{"formula": "NbW₃Se₇Te", "sg": "P3m1", "case": "I_Se (site 4 of 7), 1/21 substitution", "xc": "optB86b-vdW", "density of electronic states g(E) within roughly 0.4 eV on either side of the Fermi level [states/eV per atom]": 0.219}
{"formula": "WMo₄Ge₁₀", "sg": "Fmmm", "case": "Bi_Ge (next to 5 Ge, 2 Mo and 3 W), 1/30 substitution", "xc": "r2SCAN+SOC", "density of electronic states g(E) within roughly 0.4 eV on either side of the Fermi level [states/eV per atom]": 0.224}
{"formula": "CaZrFe₄Si₄", "sg": "P4/mmm", "case": "neutral V_Si (4-fold site), 40-atom supercell", "xc": "HSE12s", "density of electronic states g(E) within roughly 0.4 eV on either side of the Fermi level [states/eV per atom]": 0.309, "spin polarisation in the vicinity of the Fermi level [%]": -16.03, "largest single-site spin moment (m_max) [Bohr magnetons]": 3.027}
{"formula": "Ca2Mg5As3N2", "sg": "I4/mmm", "case": "neutral C interstitial, 24-atom cell", "xc": "SG4", "density of electronic states g(E) within roughly 0.4 eV on either side of the Fermi level [states/eV per atom]": 0.038}
{"formula": "Ni9Ge2As", "sg": "P4/mmm", "case": "neutral Ge-on-Ni antisite (site 4 of 4), 48-atom cell", "xc": "BEEF-vdW", "density of electronic states g(E) within roughly 0.4 eV on either side of the Fermi level [states/eV per atom]": 0.681}
{"formula": "LaRh₂NiGa₄", "sg": "R3̄m", "case": "neutral Ga_Ni, 32-atom supercell", "xc": "SG4", "density of electronic states g(E) within roughly 0.4 eV on either side of the Fermi level [states/eV per atom]": 0.505}
{"formula": "Pd₂P", "sg": "Cmc2₁", "xc": "LDA", "density of electronic states g(E) within roughly 0.4 eV on either side of the Fermi level [states/eV per atom]": 0.362}
{"formula": "Nb₁₄WPt", "sg": "Cmmm", "case": "neutral Cᵢ, 32-atom supercell", "xc": "r2SCAN", "density of electronic states g(E) within roughly 0.4 eV on either side of the Fermi level [states/eV per atom]": 0.875}
{"formula": "CaHf₃N₄", "sg": "P6₃/mmc", "xc": "M11-L", "density of electronic states g(E) within roughly 0.4 eV on either side of the Fermi level [states/eV per atom]": 0.260}
{"formula": "Sr₃Ca₂Al₅Sn", "sg": "P6̄m2", "case": "neutral Hᵢ, 33-atom supercell", "xc": "PBEsol", "density of electronic states g(E) within roughly 0.4 eV on either side of the Fermi level [states/eV per atom]": 0.451}
{"formula": "HfZrTaSe6", "sg": "P3m1", "case": "Nb substituting for Ta, 1 in 4", "xc": "rVV10", "density of electronic states g(E) within roughly 0.4 eV on either side of the Fermi level [states/eV per atom]": 0.315}
{"formula": "CrCo₃", "sg": "Pm3̄m", "case": "Nb_Cr, 1/8 substitution", "xc": "MS1", "density of electronic states g(E) within roughly 0.4 eV on either side of the Fermi level [states/eV per atom]": 0.784, "spin polarisation in the vicinity of the Fermi level [%]": -17.14, "largest single-site spin moment (m_max) [Bohr magnetons]": 1.309}
{"formula": "Cd5HgO6", "sg": "C2/m", "case": "Au substituting for Cd (site 2 of 3), 1 in 15", "xc": "HSE06", "density of electronic states g(E) within roughly 0.4 eV on either side of the Fermi level [states/eV per atom]": 0.057}
{"formula": "TaNb2VN4", "sg": "P-6m2", "case": "neutral V vacancy, 32-atom cell", "xc": "r2SCAN", "density of electronic states g(E) within roughly 0.4 eV on either side of the Fermi level [states/eV per atom]": 0.294, "spin polarisation in the vicinity of the Fermi level [%]": 34.49, "total spin magnetic moment of the cell [Bohr magnetons]": 1.574, "largest single-site spin moment (m_max) [Bohr magnetons]": 0.556}
{"formula": "Sc₂WBiO₈", "sg": "Cmmm", "case": "N_O (next to 2 Sc and 1 W), 1/16 substitution", "xc": "HSE06", "density of electronic states g(E) within roughly 0.4 eV on either side of the Fermi level [states/eV per atom]": 0.074}
{"formula": "NbRh", "sg": "Pmma", "xc": "HSE06", "density of electronic states g(E) within roughly 0.4 eV on either side of the Fermi level [states/eV per atom]": 0.698}
{"formula": "La2Cu3Ga", "sg": "Fmmm", "xc": "r2SCAN+SOC", "density of electronic states g(E) within roughly 0.4 eV on either side of the Fermi level [states/eV per atom]": 0.777}
{"formula": "RuPt₂Ni₂Al₅", "sg": "P4mm", "xc": "LDA", "density of electronic states g(E) within roughly 0.4 eV on either side of the Fermi level [states/eV per atom]": 0.390}
{"formula": "MgFeIr₂", "sg": "Fm3̄m", "case": "neutral V_Fe, 32-atom supercell", "xc": "MS-PBEl", "density of electronic states g(E) within roughly 0.4 eV on either side of the Fermi level [states/eV per atom]": 0.691, "spin polarisation in the vicinity of the Fermi level [%]": 39.36, "total spin magnetic moment of the cell [Bohr magnetons]": 27.48, "largest single-site spin moment (m_max) [Bohr magnetons]": 3.231}
{"formula": "AlB2-type ZrB₂", "case": "Cu_Zr, doped with 25% copper", "xc": "r2SCAN+SOC", "density of electronic states g(E) within roughly 0.4 eV on either side of the Fermi level [states/eV per atom]": 0.242}
{"formula": "Ca₂Au₃Zn₆", "sg": "P31m", "case": "neutral Ca_Zn (8-fold site), 33-atom supercell", "xc": "SOGGA", "density of electronic states g(E) within roughly 0.4 eV on either side of the Fermi level [states/eV per atom]": 0.404}
{"formula": "TiWB₂", "sg": "Pmc2₁", "case": "neutral Ti_W, 32-atom supercell", "xc": "r2SCAN+SOC", "density of electronic states g(E) within roughly 0.4 eV on either side of the Fermi level [states/eV per atom]": 0.222}
{"formula": "YPd3AuB", "sg": "P6/mmm", "case": "Lu substituting for Y (18-fold site), 1 in 6", "xc": "r2SCAN", "density of electronic states g(E) within roughly 0.4 eV on either side of the Fermi level [states/eV per atom]": 0.365}
{"formula": "V₁₂Al₃Sn", "sg": "Pmmm", "case": "neutral v_V (site 1 of 5), 32-atom supercell", "xc": "r2SCAN", "density of electronic states g(E) within roughly 0.4 eV on either side of the Fermi level [states/eV per atom]": 1.161}
{"formula": "TiMo5PtAl", "sg": "Pmm2", "case": "neutral Mo-on-Pt antisite, 32-atom cell", "xc": "PBEsol", "density of electronic states g(E) within roughly 0.4 eV on either side of the Fermi level [states/eV per atom]": 0.897}
{"formula": "Ba₂Ag₄InSn₃", "sg": "P4̄m2", "case": "neutral V_Ag (site 2 of 3), 30-atom supercell", "xc": "r2SCAN", "density of electronic states g(E) within roughly 0.4 eV on either side of the Fermi level [states/eV per atom]": 0.520}
{"formula": "Co₂Zr₃Si₄", "sg": "C2/m", "case": "Sc_Zr (13-fold site), 1/9 substitution", "xc": "HSE06", "density of electronic states g(E) within roughly 0.4 eV on either side of the Fermi level [states/eV per atom]": 0.401}
{"formula": "In2HgTe2", "sg": "P-1", "xc": "HSE12s", "density of electronic states g(E) within roughly 0.4 eV on either side of the Fermi level [states/eV per atom]": 0.315}
{"formula": "Y4Cu2ZnGa", "sg": "R-3m", "case": "neutral Zn-on-Y antisite (next to 4 Cu, 3 Ga and 1 Zn), 32-atom cell", "xc": "r2SCAN", "density of electronic states g(E) within roughly 0.4 eV on either side of the Fermi level [states/eV per atom]": 0.653}
{"formula": "Al₄Ti₃C₆", "sg": "R3̄m", "xc": "BEEF-vdW", "density of electronic states g(E) within roughly 0.4 eV on either side of the Fermi level [states/eV per atom]": 0.172}
{"formula": "La₂BiO₂", "sg": "I4/mmm", "case": "N_O, 1/10 substitution", "xc": "optPBE-vdW", "density of electronic states g(E) within roughly 0.4 eV on either side of the Fermi level [states/eV per atom]": 0.189}
{"formula": "Nb2Pt3S8Se2", "sg": "P-3m1", "xc": "GFN1-xTB (tight binding)", "remark": "doubtful: it relaxed to a cell whose proportions differ from the given one's by over 8%", "density of electronic states g(E) within roughly 0.4 eV on either side of the Fermi level [states/eV per atom]": 0.810}